Simulation summary

Compound; System; Theory; Remark; Fermi contact hyperfine coupling a_iso of ¹⁷O [MHz]; Axial component of the ¹⁷O hyperfine tensor, (A∥ − A_iso)/2 [MHz]
low quartz (silica); Cu_i defect, charge 0, spin 1/2, about C2 symmetry, nucleus: O with 2 Si at 1.61 to 1.62 Å, 3.01 Å from the atom with the most spin, mean of 2 alike; r2SCAN on HSE06 geometries; "this charge is never the stable one; in a test radical the isotropic part was over 25% off the all-electron value"; -7.69; -0.55
m-hafnium oxide; (N_O–H_i) defect complex, charge +1, spin 1/2, on the O site with 3 Hf at a mean 2.08 Å, about C1 symmetry, nucleus: O with 3 Hf at 2.05 to 2.14 Å, 2.7 Å from the atom with the most spin; r2SCAN on HSE06 geometries; "this charge is never the stable one; in a test radical the isotropic part was over 25% off the all-electron value"; -8.41; -6.25